DFT results

| Crystal | System | Method | Remark | Attacked-Ta Bader charge [e] | QTAIM charge of the leaving O atom [e] | net Bader charge on the reacting molecule's N [e] | Atoms-in-molecules (AIM) net charge of the transferred hydrogen [e] |
|---|---|---|---|---|---|---|---|
| amorphous phase of Ta2O5 | reaction Ta-O + NH3 → Ta-NH2 + H-O of one molecule with one Ta-O bond, at one 2.04 Å bond picked for a low transition state, with the attacked Ta bonded to 6 O, and the leaving O to 2 Ta at an angle of 159° to the bond, in the product | r2SCAN+rVV10 | a learned potential made the glass; other bonds change too; the attacked bond doesn't fully break | 2.95 | -1.27 | -1.40 | 0.65 |